First-principles data

Crystal, Symmetry, Functional, Result
lithium aluminum disulfide (LiAlS2), I-42d, r²SCAN, ρ 2.06 g/cm^3; formation energy ΔEcp relative to the most competing phases -87 meV atom⁻¹; atomisation energy per atom 4.24 eV/atom
L12 YAl3, Pm-3m, r²SCAN, mean atomic volume 19 Å³ per atom
Al1 Co1 Nd2 O6, R-3, r2SCAN+U, mean atomic volume 11 Å³ per atom
Ge7 Ir2 La1, Cmmm, r²SCAN, ρ 8.56 g/cm^3; formation energy ΔEcp relative to the most competing phases 105 meV atom⁻¹; atomisation energy per atom 4.90 eV/atom; DOS at the Fermi level 0.26 per eV per atom
Au1 H2 Pb4 Rb3, P-4m2, r2SCAN+rVV10, formation energy -0.2 eV/atom
Cl6 Na3 Sc1, P21/c, r2SCAN+rVV10, ρ 2.37 g/cm^3; formation energy ΔEcp relative to the most competing phases -5 meV atom⁻¹; atomisation energy per atom 3.85 eV/atom
antimony sulfochloride (SbSCl), C2/m, r2SCAN+D4, ρ 4.06 g/cm^3; formation energy ΔEcp relative to the most competing phases 23 meV atom⁻¹
NbBe5, P6/mmm, PBEsol with the coupling to phonons, electronic heat capacity coefficient γel 7.93 mJ/(mol K²)
Ca1 In2 Sn1, P4/mmm, r²SCAN, mean atomic volume 26 Å³ per atom
B1 F4 N1 O2, R3m, optB86b-vdW, formation energy -1.8 eV/atom
LiBa2Bi3, I4mm, "r2SCAN+rVV10, for the best-conducting or the mean polarisation", lowest plasmon excitation energy (polarization-averaged or polarized along the best-conducting direction) 10.97 eV
thiogallate-type cadmium aluminum selenide, -, "an optimally tuned hybrid (PBE-based, with a spin-orbit correction)", calculated lowest direct band gap minus fundamental band gap from the optimally tuned hybrid 0.00 eV
N1 Pd1 Sc1 Zr1, Cmcm, r²SCAN, mean atomic volume 15 Å³ per atom
B1 Li1 O5 Zn3, P21, r²SCAN, mean atomic volume 10 Å³ per atom
H1 K1 O3 Ti1, Pmma, r²SCAN, calculated electronic band gap 1.3 eV
F11 P1 Si2, Cm, r2SCAN+rVV10, formation energy -3.1 eV/atom